First-principles data

vdW-DF3-opt2 predicts that a two-dimensional structure of ZrPt₂S₆ [C2/m] (1 layer) (remark: doubtful: it includes the strain energy of another functional's geometry) has a heat of formation of -0.8 eV per atom.
When UPb3 (Pm-3m) is measured, the formation enthalpy is -71.9 kJ/mol (AuCu3 type, 298 K). PET-OMat-S (machine-learned potential) predicts that AuCu3-type UPb3 [Pm-3m] (remark: not the ground state) has a heat of formation of 0.1 eV per atom.
GAM predicts that Na₃LiB₄C₄ [P6̄m2] has a heat of formation of 0.2 eV per atom.
PBEsol predicts that HfTe [P6̄m2] has a heat of formation of -0.7 eV per atom.
PBEsol predicts that V₂Mo₃ [R3̄m] has a heat of formation of -0.1 eV per atom.
BEEF-vdW gives SrZnSn₂ [P2₁/m] (remark: doubtful: it includes the strain energy of another functional's geometry) a heat of formation of -0.4 eV per atom.
TM gives a two-dimensional structure of MnCoS₂ [P4̄m2] (1 layer) (remark: doubtful: it includes the strain energy of another functional's geometry) a heat of formation of -0.5 eV per atom.
SevenNet-0 (machine-learned potential) gives ordered MgSe₀.₅Te₀.₅ [P4/mmm] a heat of formation of -1.0 eV per atom.
TM predicts that CdHg₄SeTe₄ [Imm2] (remark: doubtful: it includes the strain energy of another functional's geometry) has a heat of formation of -0.1 eV per atom.
PBEsol predicts that La2YIn3Se4S2 [P-1] has a heat of formation of -1.3 eV per atom.
r2SCAN+D3(BJ) predicts that Bi₂Ge₂O₇ [C2/m] has a heat of formation of -1.6 eV per atom.
SevenNet-l3i5 (machine-learned potential) gives RuB [P6₃/mmc] a heat of formation of -0.2 eV per atom.
vdW-DF-cx predicts that TaWSi [Ima2] (remark: doubtful: it includes the strain energy of another functional's geometry) has a heat of formation of -0.3 eV per atom.
HSE06 gives YbAgBi [P6₃mc] (remark: doubtful: it includes the strain energy of another functional's geometry) a heat of formation of -0.6 eV per atom.
r2SCAN+D3(BJ)-ATM predicts that HfGeO₄ [P4/nbm] has a heat of formation of -2.8 eV per atom.
PET-OMat-S (machine-learned potential) predicts that BaAuGa2 [R-3m] has a heat of formation of -0.5 eV per atom.